Computed values

r2SCAN gives WPd4Ag in Pmmm a Bader partial charge averaged over W sites of 0.97 e, a Bader partial charge averaged over Pd sites of -0.27 e and a Bader partial charge averaged over Ag sites of 0.10 e. r2SCAN predicts that NiRh2V in P4/mmm has a Bader partial charge averaged over V sites of 1.26 e, a Bader partial charge averaged over Ni sites of -0.08 e and a Bader partial charge averaged over Rh sites of -0.59 e. r2SCAN predicts that ordered Hf1.5Zr0.5Pd in P4mm has a Bader partial charge averaged over Pd sites of -1.51 e. r2SCAN gives Fe2NiRh9 in P4/mmm a Bader partial charge averaged over Fe sites of 0.78 e, a Bader partial charge averaged over Ni sites of 0.29 e and a Bader partial charge averaged over Rh sites of -0.21 e. r2SCAN predicts that AlGe4Sr2Zn3 in P-4m2 has a Bader partial charge averaged over Sr sites of 1.39 e, a Bader partial charge averaged over Zn sites of 0.05 e, a Bader partial charge averaged over Al sites of 1.43 e and a Bader partial charge averaged over Ge sites of -1.09 e. r2SCAN+rVV10 gives AsBiCuSr in P4/nmm a Bader partial charge averaged over Sr sites of 1.40 e, a Bader partial charge averaged over Cu sites of 0.09 e, a Bader partial charge averaged over Bi sites of -0.45 e and a Bader partial charge averaged over As sites of -1.04 e. r2SCAN predicts that Li2Y2PaS6 in C2/m has a Bader partial charge averaged over Li sites of 0.91 e, a Bader partial charge averaged over Y sites of 2.02 e, a Bader partial charge averaged over Pa sites of 2.23 e and a Bader partial charge averaged over S sites of -1.35 e. r2SCAN predicts that IrNaO6Rb3 in R-3c has a Bader partial charge averaged over Rb sites of 0.87 e, a Bader partial charge averaged over Na sites of 0.88 e, a Bader partial charge averaged over Ir sites of 2.55 e and a Bader partial charge averaged over O sites of -1.00 e.